isolated Zn atom adsorbed on diamond(111) capped by a full monolayer of H, one per top C atom; r2SCAN+rVV10; nearest-neighbour distance to H at the saddle point for the most facile hop: 2.91 angstrom; elevation above the unadsorbed surface's outermost atom at the activated state of the easiest hop: 2.60 angstrom; atoms-in-molecules (AIM) charge at the saddle point of the minimum-barrier hop: 0.01 e; abs(μ_spin) on the adatom (Hirshfeld, easiest-hop saddle): 0.00 μ_B